First-principles data

low-density a-InGaZnO4 (ρ = 5.24 g/cm³), O atom (neighbours Ga at 1.86 Å (which has 3 O), Zn at 1.87 Å (4 O), In at 2.06 Å (6 O); 2.84 Å from the defect) at an O vacancy (charge 0; the missing O was bonded to 1 In, 1 Ga and 1 Zn; nearest metals Ga at 1.4 Å, Zn at 1.8 Å, In at 2.2 Å, Zn at 3.0 Å and In at 3.5 Å), 1 eV broadening, energies calibrated against the measured ZnO peak | r2SCAN with half a core hole (remark: not checked against measurements; a learned potential made the glass) | X-ray absorption cross-section σ at O K-edge peak 1 of 2: 1.07 Mb | σ_peak (O K-edge, 2nd of 2 peaks): 1.00 Mb